Calculated properties

monoclinic HfO₂ (space group P2₁/c), (Nb_Hf + Hᵢ) complex, charge -1, spin 1/2, about C1 symmetry, nucleus: O with 3 Hf at 2.14 to 2.19 Å, 1 Nb at 2.25 Å and 1 H at 2.26 Å, 2.25 Å from the atom with the most spin; DD-PBE0 on HSE06 geometries; isotropic ¹⁷O HFCC 2.36 MHz; electron–nuclear dipolar coupling constant T for ¹⁷O (A∥ = A_iso + 2T) -2.15 MHz; eQV_zz/h at the ¹⁷O nucleus 0.90 MHz; spin density integrated over the atom's Voronoi cell 0.016 electrons
In-Ga-Zn oxide (amorphous, 2:1:1 metal atomic ratio), O atom (bonded to 3 In and 1 Ga; 2.70 Å from the defect) at an O vacancy (charge +2; the missing O was bonded to 1 In and 2 Ga; nearest metals Ga at 1.7 Å, Ga at 2.2 Å, In at 2.3 Å, Zn at 3.1 Å and In at 3.3 Å); r²SCAN (remark: such values missed their lab check; a learned potential made the glass; includes a lasting rearrangement of the glass); electric quadrupole coupling constant C_Q of the O-17 nucleus 4.09 MHz; asymmetry ηQ of the quadrupole coupling tensor 0.38
alpha-Al₂O₃, (Ge_Al + Mg_Al) complex, charge 0, atom: O with 2 Al at 1.84 to 1.88 Å, 1 Ge at 1.92 Å and 1 Mg at 2.13 Å, 1.9 Å from the defect; HSE06 ΔSCF on r2SCAN geometries (remark: such values missed their lab check); ΔEB(O 1s) relative to the perfect crystal 0.02 eV
reaction of F⁻ with the Si(SiH₃)₃–Cl cluster model of halogen-etched Si that breaks the Si–Cl bond in water, explicit solvation by 4 further H2O, 1 mol dm⁻³ etchant, by an associative mechanism; ωB97M-V/SMD//B3LYP-D4 (remark: this method missed its lab check; rough, as its top isn't a saddle); gas-phase electronic contribution to ΔG‡ at 25 °C -70.1 kJ/mol; implicit solvation contribution to the free energy barrier at 25 °C 38.2 kJ/mol; zero-point vibrational energy (ZPVE) contribution to the Gibbs energy of activation at 25 °C 6.6 kJ/mol; thermal enthalpy term ΔH‡_therm of the Gibbs energy of activation at 25 °C 0.8 kJ/mol; entropic component of the activation free energy (−TΔS, 25 °C) 51.7 kJ/mol
bare β-Ga2O3(010), surface O atom (bonded to 2 Ga, and to Zr of the adsorbate; 0.1 Å below the adsorbate-free surface's top heavy atom; one of 2 alike) beside reacted ZrCl4 (split into Cl3Zr (on Ga and O) and Cl (on Ga)), coverage 0.73 per nm²; r2SCAN on r2SCAN+rVV10 geometries (remark: the surface is metastable, as it has a lower form; other products may be lower); O Bader charge (ground state) -1.30 e; Bader charge on core-ionised O, counting the hole's positive charge -0.80 e
gas-phase insertion pathway from B(CH₃)₃ + SiF₂ to CH₃B(CH₃)SiF₂CH₃; PW6B95-D3(BJ) on a saddle from the learned potential OrbMol-v2 (remark: not checked against measurements; DFT didn't confirm this saddle); relative electronic energy ΔE of the singlet TS (separated reactants as zero) -15.9 kJ/mol
clean (2 × 1) Si(001) surface, band of the umbrella of GeH3 bonded to Si (one mode per cell) at the reacting site after the step GeH4(g) → GeH3* + H* (at the two atoms of one dimer (bare Si and bare Sn)), cell area 2.4 nm²; r2SCAN+rVV10 (remark: not checked against measurements; the product may have lower forms); IR intensity per cell with the field normal to the surface 72 km/mol
amorphous indium-gallium oxide (1:2 In:Ga), Ga atom (bonded to 4 O; 3.93 Å from the defect) at an O vacancy holding one H (charge -1; as H on metal; the missing O was bonded to 2 In and 2 Ga; nearest metals In at 1.8 Å, Ga at 2.0 Å, In at 2.1 Å, Ga at 2.5 Å and Ga at 3.7 Å); LAK on r2SCAN geometries (remark: such values missed their lab check; a learned potential made the glass; metals trap two of the electrons, and in HSE06 such forms are almost never as stable as charge +1; the sign means little, as η is near 1); NQCC C_Q for Ga-71 26.2 MHz
In-Ga-Zn oxide (amorphous, 1:2:1 metal atomic ratio), O atom (bonded to 1 In and 2 Ga; 3.97 Å from the defect) at an O vacancy with one H 3.9 Å away (charge -1; as H on metal; the missing O was bonded to 1 In and 2 Ga; the metals nearest to the vacant site are In at 1.4 Å, Ga at 1.7 Å, Zn at 2.2 Å, Ga at 2.8 Å and Zn at 3.6 Å); LAK on r2SCAN geometries (remark: such values missed their lab check; a learned potential made the glass; metals trap two of the electrons, and in HSE06 such forms are almost never as stable as charge +1); electric quadrupole coupling constant C_Q of the O-17 nucleus 4.38 MHz
In vacancy near the interface of pseudomorphic In₀.₅Ga₀.₅As on InP(001), d = 8.1 Å from interface 1 into In₀.₅Ga₀.₅As, NN: 4 As; TASK (remark: one site in one model; the same calculation in HSE06 missed its lab check); effective correlation energy U_eff at charge state -2 0.26 eV
aqueous reaction CH₃C(O)OOH + Si(OH)₃(Ge(SiH₃)₃) → CH₃COOH + Si(OH)₃(OGe(SiH₃)₃), pure water as a continuum only, non-dissociated solutes at 1 mol/L; LC-ωPBE-D3(BJ)/SMD//B3LYP-D4 (remark: checked against only a few measurements); G(products) − G(reactants) at 25 °C -436.3 kJ/mol
monoclinic ZrO₂, (Ti_Zr + Fᵢ) complex, charge -2, spin 1/2, about C1 symmetry, nucleus: F with 3 Zr at 2.21 to 2.38 Å and 5 O at 2.30 to 2.53 Å, part of the defect, 3.26 Å from the atom with the most spin; HSE06 (remark: in a test radical the isotropic part was over 25% off the all-electron value); smallest-magnitude principal value of the ¹⁹F hyperfine tensor -2.88 MHz; principal fluorine-19 hyperfine coupling of intermediate magnitude -4.07 MHz; ¹⁹F hyperfine A-tensor eigenvalue with the largest absolute value 5.84 MHz; core contribution to the ¹⁹F Fermi-contact hyperfine coupling -0.97 MHz
gas-phase abstraction Sc(MeCp)3 + CH3 → Sc(cyclo[C(CH2)CHCHCHCH])(MeCp)2 + CH4; ωB97X-D3(BJ); C–H bond distance (reacting bond, first reactant) 1.10 Å; BO_Mayer(C–H) of the reacting bond in reactant 1 0.96; Hirshfeld charge q_Sc in reactant 1 0.42 e; q_Hirshfeld(C) at the reaction site in the first reactant -0.11 e
a shorted capacitor of polar (Pca21) ZrO2 (001) between Mo(110) electrodes, 8 cation planes thick, bcc Mo strained to fit the film, abrupt single-domain model, polarization counted from cubic fluorite, with 1/2 O removed and 1/2 F added for each outermost cation at its top interface; PBEsol on r2SCAN+rVV10 geometries (remark: not checked against measurements); difference in average electron barrier height of the two interfaces (polarization up minus down) 0.11 eV; energy difference between polarization states (up minus down) -0.15 J m⁻²
MoBr₄ adsorbed on Mo(110) with a precoverage of 10.7 CO nm⁻², surface cell area 1.12 nm²; optB88-vdW//rev-vdW-DF2 (remark: the same calculation in rev-vdW-DF2 missed its lab check on clean surfaces; it may split as it lands; a ligand has nearly left the adsorbed molecule; an adsorbed state may be short-lived; it binds differently on the clean surface); ΔΔE_ads vs. clean surface (positive = weaker binding) 4.43 eV
Ni_6/ZnO(101̄0) (wurtzite, bare surface), lowest-energy structure found, unreacted with the surface; PBEsol (remark: the same calculation in r2SCAN+rVV10 missed its lab check; the intact adatom is only metastable); average adatom–adatom binding energy per atom of the cluster, isolated-adatom reference (positive = attractive) 1.06 eV; adatom detachment energy (one atom, final state an isolated adatom) 1.24 eV
hexagonal La₂O₃ (space group P3̄m1), (Al_La + N_O) complex, charge -1, on the O site with 4 La at 2.37 to 2.45 Å, atom: N with 1 Al at 1.86 Å and 3 La at 2.42 to 2.51 Å, part of the defect; r²SCAN; net Bader charge on N in the ground state -1.94 e
RuSi (space group Pm-3m), dissolved Mn, rich limits set by the pure elements or spontaneous vacancies, ignoring other compounds; r²SCAN (remark: this method missed its lab check; may not be converged with the cell's size; this route is in doubt); Ru-rich equilibrium activation enthalpy of diffusion via V_Si, with its most stable site as the zero of energy 3.32 eV; activation energy for Si-vacancy-mediated diffusion at equilibrium under Si-rich conditions, referenced to the most stable site 4.11 eV
Si₃H₈* → SiH₃SiHSiH₃* + H* on Si-terminated C54-TiSi₂(111) with 5.9 I/nm² preadsorbed, surface cell area 1.36 nm²; optB88-vdW//rev-vdW-DF2 (remark: not checked against measurements; it may split as it lands; the surface itself rearranges; the layer rearranges into a higher form than its reference, and a lower one may exist; the layer has a lower arrangement that the search missed); energy of reaction with all species adsorbed separately 0.28 eV
YAG (Al₅Y₃O₁₂) (space group Ia3̄d), Br_O, dopant-favourable growth limit, (Δμ_Br, Δμ_O) = (-2.37, -5.5) eV with respect to the elements; r2SCAN with HSE06 band edges (remark: an unsure finite-size correction; not checked against measurements); formation energy (charge +5, Fermi level at VBM) -2.47 eV; formation energy (charge +4, Fermi level at VBM) -2.39 eV; formation energy (charge +3, Fermi level at VBM) -1.87 eV
vacant O site with H and F introduced, near the interface of amorphous HfO₂ on amorphous InGaZnO₄, a-HfO₂ side of interface 1, d = 5.7 Å; HSE06 (remark: one site in one model; a lower structure may be missing; not checked against measurements); passivation energy relative to H₂ and F₂ molecular reservoirs (negative = exothermic), EF at midgap of amorphous InGaZnO₄ -4.62 eV; passivation reaction energy (negative if exothermic) from HF, Fermi level at mid-gap of amorphous InGaZnO₄ -1.71 eV
bare cubic TaN(100), distorted, Hf atom (bonded to 4 N, and to N of the surface) of intact adsorbed Hf(NMe2)4, coverage 0.65 per nm²; r2SCAN+rVV10 (remark: the thin slab distorts; the surface is metastable, as it has a lower form); distance from Hf to its nearest bonded N neighbour 2.06 Å; d_max(Hf–N) 2.29 Å; length of the Hf-N bond to the substrate 2.06 Å; Δz above the uppermost heavy atom of the adsorbate-free surface 2.1 Å
W (space group Im-3m), ordered alloy with Hf on 1 of 16 W sites, neutral W15Hf cell of symmetry Pm-3m, in tension along [100], other stresses relaxed; r²SCAN; transverse strain along [010] at 1% tensile strain -0.3 %; transverse strain along [010] at 2.5% tensile strain -0.6 %; transverse strain along [010] at 5% tensile strain -1.3 %; transverse strain along [010] at 7.5% tensile strain -2.0 %; transverse strain along [010] at 10% tensile strain -2.7 %; transverse strain along [010] at 12.5% tensile strain -3.4 %
zinc-blende gallium phosphide, Tc at the Ga position, charge 0, atom: P with 1 Tc at 2.29 Å and 3 Ga at 2.38 Å, 2.3 Å from the defect; PBEsol ΔSCF on r2SCAN geometries (remark: such values missed their lab check, which had only other elements; one k-point can split like atoms by about 0.3 eV); ΔEB(P 2p) relative to the perfect crystal 0.01 eV